{"compound": "ThZrF8", "space_group": "P-4", "method": "DFT-r2SCAN", "energy above the lowest-energy combination of other phases [meV per atom]": 31}
{"compound": "Tc5ZnGa3Si6", "space_group": "P1", "system": "gap: G0W0, wavelength: 589, thickness: 500", "method": "G0W0@r²SCAN", "calculated target G0W0 bandgap for the scissors-shifted spectrum [eV]": 0.54}
{"compound": "YP8I3", "space_group": "P-1", "method": "r²SCAN+rVV10", "splitting between the top two valence bands at the VBM [eV]": 0.74, "closest approach in energy of the next band to the lowest conduction band in the vicinity of the CBM [eV]": 0.49, "minimum splitting between the top two valence bands near the VBM [eV]": 0.62, "abs(E_c↑ − E_c↓) [eV]": 0.00, "depth of the highest opposite-spin valence state below the valence band maximum [eV]": 0.00, "max(⟨m_e*⟩, ⟨m_h*⟩) [m0]": 0.23}
{"compound": "Au3TeI", "space_group": "P21/m", "method": "DFT-HSE06", "calculated energy band gap [eV]": 0.65}